Crystal & Symmetry & Theory & ΔH$_f$ [eV per atom] \\
\hline
CsBaIF2 & I4mm & r2SCAN & -3.13 \\